compound  space group  system  functional  remark  result
monoclinic Ta2Pt3S2Se8  C2/m  two-dimensional (2D) nanosheet, 1L  r²SCAN+D3(BJ)-ATM  -  DOS near EF (about ±0.2 eV) 0.228 states/eV per atom
monoclinic Zr4Ti4CuAg3  Cm  -  PET-OMat-S (machine-learned potential)  -  compression modulus 102 GPa
trigonal Sc3Sb2S  P-3m1  neutral Sb-on-Sc antisite (next to 6 Sb), supercell size: 24 atoms, reference: pure elements  mBEEF  doubtful: it includes the strain energy of another functional's geometry  defect formation enthalpy ΔHf 3.20 eV
monoclinic Ru2IrCo4  Cm  -  DFT-r2SCAN  -  DOS near EF (about ±0.4 eV) 1.032 states/eV per atom; spin polarization near the Fermi level -29.96 %; largest atomic spin magnetic moment 1.958 Bohr magnetons
Nb2WMo  Fm-3m  (110) surface, 9.0 Å film  DFT-r2SCAN  -  surface energy γ 2.78 J/m^2
tetragonal LaYGa2 (110)  P4/mmm  15.3 Å slab  PET-OMat-S (machine-learned potential)  -  surface energy γ 0.86 J/m^2
tetragonal Cs2MoOBr5 (100)  I4mm  15.0 Å slab  r²SCAN+D3(BJ)  -  ionization potential 5.95 eV
orthorhombic Ba2PdSn3  Fmmm  neutral Ba vacancy defect (next to 4 Pd and 8 Sn), periodic cell with 24 atoms  MS-B86bl  -  DOS near EF (about ±0.4 eV) 0.560 states/eV per atom